Computed values

r²SCAN+rVV10 predicts that Mg₃PdCu [No. 198] has an area-weighted mean surface energy from the Wulff construction of 1.189 J/m2, a percentage of total facet area from the dominant form in the equilibrium morphology of 30 %, an ECS flatness of 1, an elongation of the equilibrium morphology of 1, an ECS sphericity of 0.98 and an E_f of a 5 nm nanoparticle of -0.104 eV/atom.
r2SCAN gives Ti₃Mo₃B₄ [No. 38] a volumetric mass density of 6.94 g cm⁻³, a signed distance to the hull of all other phases (positive above) of 8 meV atom⁻¹, a cohesive energy (E_coh) of 6.29 eV/atom and a D(EF) of 0.27 per eV per atom.
r2SCAN predicts that Mg₂Rh₃Bi [No. 164] has a net magnetic moment μ of 0.00 μB/atom.
r2SCAN gives Y₂Zn₁₆In [No. 160] a bulk modulus B of 93 GPa.
r2SCAN predicts that luzonite Ga₀.₇₅Al₀.₂₅As [No. 215] has a volumetric mass density of 4.89 g cm⁻³ and a signed distance to the hull of all other phases (positive above) of 2 meV atom⁻¹.
r2SCAN gives Ba₃SiO₅(112) [No. 140] a surface energy σ of 0.78 J/m2.
G₀W₀@r²SCAN (with r²SCAN's spin-orbit coupling added) gives La6WO12 [R-3] a smallest direct bandgap in single-shot GW (G₀W₀) with spin–orbit effects of 4.95 eV and a calculated Eg,dir − Eg (G0W0+SOC) of 0.00 eV.
HSE06+D3 predicts that AgZnInTe₃ [No. 20] has a net magnetic moment μ of 0.00 μB/atom.
r2SCAN predicts that La₃Ru(011) [No. 62] has a surface energy σ of 0.71 J/m2.
rev-vdW-DF2 gives Ga8ZrGe3Br32 [C2/m] a cell volume per atom of 32.2 Å3/atom.
G₀W₀@r²SCAN predicts that Li₂GeO₃ [No. 36] has a calculated difference between the direct and fundamental G0W0 band gaps without excitonic effects of 0.03 eV.
r²SCAN+rVV10 predicts that the (012) surface of InRe4C14O14I3 [P-1] (remark: perhaps lowered by a distortion) has a surface energy σ of 0.07 J/m2.
r²SCAN+rVV10 predicts that In2SnTe [Cmcm] has a formation energy from the elements of -0.11 eV/atom.
r²SCAN+rVV10 predicts that MgRh₂Ge [No. 225] has a formation energy from the elements of -0.64 eV/atom.
HSE06, as a correction to r²SCAN predicts that the (10-10) surface of Na2Sn4O9 [P-3c1] has a HSE06 depth of the valence band maximum below the vacuum level of 6.32 eV and a HSE06 electron affinity of 2.84 eV.
r2SCAN gives LiBiO₂(001) [No. 57] (remark: perhaps lowered by a distortion) a surface energy σ of 0.27 J/m2.
the RPA on two polymorphs (on r²SCAN's orbitals) gives CaSiF₆ [No. 225] an energy above the other polymorph in the random phase approximation of 4 meV atom⁻¹.
r²SCAN+rVV10 gives Ta₂N(0001) [No. 162] a surface energy σ of 3.19 J/m2.
r2SCAN predicts that ordered Sn₀.₈₇₅Ge₀.₁₂₅O₂ [No. 71] (remark: no self-trapped carrier was found) has a self-trapping energy of the electron polaron of 0.00 eV and an EST (electron localised on a metal or metalloid) of 0.00 eV.
PBEsol predicts that a neutral missing N atom (v_N) in antiperovskite Cr₃GaN [No. 221] (N-rich) has a defect formation enthalpy ΔHf of 2.60 eV.
HSE06 predicts that Ba₅Sb₂O₂ [No. 123] has a calculated Eg (direct) of 0.89 eV.
G0W0 with the Bethe-Salpeter equation (from r²SCAN) predicts that periclase (MgO) has a calculated optical bandgap at the G0W0/BSE level of 7.74 eV, a lowest zero-momentum exciton energy EX (G0W0/BSE) of 7.74 eV and a calculated exciton binding energy included in the optical gap of 0.46 eV. In the lab, it shows a band gap of 7.5 eV (cubic).
LDA predicts that O in an interstitial position (Oᵢ) in TiGeSi [No. 15] has a single-atom oxygen binding energy in the host of 1.76 eV, an excess volume of the cell with one added O atom over the pristine cell of 8.0 Å^3 and a change in total magnetic moment of the cell on adding one O atom of 0.00 μB.
r2SCAN predicts that Sc₂NbCrC₃(102) [No. 12] has a surface energy σ of 1.76 J/m2.